Simulation summary

DFT-PBEsol gives the band of the Si-Si stretch of Si bonded to two Cl and two Si (mixed with the symmetric Si-Cl stretch of Cl bonded to Si; the higher in wavenumber of 2 such; one mode per cell) at the reacting site after the step SiCl2(g) → SiCl2* (at the two atoms of one dimer (bare Si and bare Si)) on silicon (001) (clean, 2x1 reconstruction) (A_cell = 2.4 nm²) (remark: not checked against measurements; the product may have lower forms) a per-cell infrared absorption intensity for light polarized normal to the surface of 65 km/mol.
r2SCAN+rVV10 predicts that the band of the symmetric C-H stretch of CH3 bonded to C (one mode per cell) at the reacting site after the step O-H* + Si(nPr)(OMe)3 → O-Si(nPr)(OMe)2* + MeOH on Q³ α-cristobalite SiO2(101) surface (4.9 SiOH nm⁻²) (A_cell = 1.6 nm²) (remark: not checked against measurements; the product may have lower forms) has a per-cell infrared absorption intensity for light polarized normal to the surface of 0.0 km/mol.
r2SCAN+rVV10 predicts that the band of the bend of NH bonded to two Si (the 2nd highest in wavenumber of 4 such; one mode per cell) at the reacting site before the step N-HfCl3* + NH3 → N-HfCl2(NH2)* + HCl (earlier: HfCl4 binds at N-H and loses Cl as HCl) on β-Si3N4(0001) with NH2 and NH coverages of 6.0 and 6.0 nm⁻² (A_cell = 1.5 nm²) (remark: not checked against measurements) has a per-cell infrared absorption intensity for light polarized normal to the surface of 4.5 km/mol.